r2SCAN gives Sn2GeSi (P21/m) a calculated bandgap of 0.21 eV.

r2SCAN gives a (100)-oriented YIr$_{2}$P$_{2}$ surface (P4/nmm) (4.1 Å thick) a calculated bandgap of 0.00 eV.

HSE06 gives the (11-20) surface of VMo2CrN4 (P3m1) (6.9 Å film) a calculated bandgap of 0.00 eV.

GW (G₀W₀@r2SCAN) gives KLi2SbSe4 (I-42m) a calculated bandgap of 3.03 eV.